{"formula": "alpha-germanium selenide", "case": "point defect Kᵢ", "xc": "r2SCAN+rVV10", "remark": "this charge state isn't settled", "distance from the K atom to its nearest neighbour, Se (charge +1) [Å]": 2.77, "distance from the K atom to its nearest neighbour, Se (charge -1) [Å]": 2.82}
{"formula": "MgSe₈Zn₇", "sg": "F4̄3m, #216", "case": "point defect K_Mg, ordered alloy", "xc": "DD-RSH-CAM", "distance from the K atom to its nearest neighbour, Se (charge +3) [Å]": 2.92, "displacement of the K atom from the lattice site (charge +3) [Å]": 1.49, "distance from the K atom to its nearest neighbour, Se (charge +1) [Å]": 2.88, "displacement of the K atom from the lattice site (charge +1) [Å]": 1.17, "distance from the K atom to its nearest neighbour, Se (charge 0) [Å]": 2.82, "displacement of the K atom from the lattice site (charge 0) [Å]": 0.83}